Calculated properties

Ba-Pd-In compound Ba8Pd2In in C2/m by r2SCAN -> average Bader volume of Ba 39.7 Å3, average Bader volume of Pd 46.5 Å3, average Bader volume of In 68.4 Å3
bismuth hafnium selenide BiHfSe in P3m1 by r2SCAN+rVV10 -> width of the hyperbolic region 0.39 eV, average interband contribution to Im(ε) in the 800–2500 nm range 20
Ba-Zn-In-Al compound Ba2ZnIn4Al3 in P-4m2 by r2SCAN -> enthalpy of formation -0.39 eV per atom
Ta-Mo-Pd compound TaMoPd4 in Pmmm by r2SCAN (remark: metallic, and in good metals electrons carry most of the heat) -> B/G 2.45, longitudinal sound velocity 5.30 km s⁻¹, speed of sound (transverse waves) 2.72 km s⁻¹, average elastic wave velocity v_m 3.05 km s⁻¹, Debye temperature 367 K, minimum lattice thermal conductivity 0.98 W/(m·K)
Cl5Fr2NbO in I4mm by r2SCAN+rVV10 -> conduction-band effective mass 2.10 mₑ
Tm-Ni-Cd compound TmNi4Cd in F-43m by r2SCAN -> density of states at the Fermi level 0.66 per eV per atom
NiS2Te in R-3m by r2SCAN -> PDOS(E_F) of nickel 3d orbitals per eV per atom of Ni 0.37, PDOS(E_F) of tellurium 5s orbitals per eV per atom of Te 0.039, PDOS(E_F) of tellurium 5p orbitals per eV per atom of Te 0.64, PDOS(E_F) of sulfur 3p orbitals per eV per atom of S 0.38
Nb-V-Co compound NbVCo2 in P4/mmm by r2SCAN -> magnetization M 0.96 μB/atom
F10HPPb2 in P-1 by r2SCAN+rVV10 shifted to the HSE06 gap -> E_onset (direct absorption, α = 1/μm) 7.23 eV, calculated absorption edge offset above E_g 0.26 eV, E_onset (direct absorption, α = 10/μm) 7.41 eV, α_dir(589 nm) 0.00 per μm, theoretical maximum power conversion efficiency of a 0.5 μm thick solar cell from direct absorption 0.0 %
LaNi2Zn4 in P42/mnm by r2SCAN -> stiffness matrix element C11 132 GPa, stiffness matrix element C12 87.3 GPa, stiffness matrix element C13 86.6 GPa, stiffness matrix element C33 155 GPa, stiffness matrix element C44 42.3 GPa, stiffness matrix element C66 40.3 GPa
BaMn(SeO4)2 in R-3 by r2SCAN+U -> stiffness matrix element C11 101 GPa, stiffness matrix element C12 36.8 GPa, stiffness matrix element C13 35.8 GPa, stiffness matrix element C33 59.2 GPa, stiffness matrix element C44 34.2 GPa, stiffness matrix element C14 12.9 GPa
hafnium nickel silicide Hf3Ni7Si4 in C2/m by r2SCAN -> product of resistivity and electron mean free path along the least favourable axis 25.5 ×10⁻¹⁶ Ω m²
sodium cerium osmium hydride NaCeOsH6 in F-43m by r2SCAN -> highest H NQR frequency 0.057 MHz
thallium cerium aluminum sulfide TlCeAlS4 in P21/m by r2SCAN+rVV10 shifted to the HSE06 gap -> n at 589 nm along the indicatrix axis 20° from the crystallographic c axis 3.22, refractive index at 589 nm for light polarized along b 3.59, refractive index at 589 nm in a direction 39° from the a axis 3.42
lanthanum nickel rhodium boride LaNiRh2B in P4/mmm by r2SCAN -> number of electrons in occupied 5d states per La atom 2.2, La 5d-band center vs. E_F (occupied states) -3.37 eV, number of electrons in occupied 4f states per La atom 0.3, La 4f-band center vs. E_F (occupied states) -2.59 eV, number of electrons in occupied 3d states per Ni atom 8.8, Ni 3d-band center vs. E_F (occupied states) -2.16 eV
Zr-V-Ni compound Zr2VNi9 in P4/mmm by r2SCAN -> interband ε_2 at 0.5 eV 28, interband ε_2 at 0.75 eV 24, interband ε_2 at 1 eV 29, interband ε_2 at 1.25 eV 34, interband ε_2 at 1.5 eV 44, interband ε_2 at 2 eV 49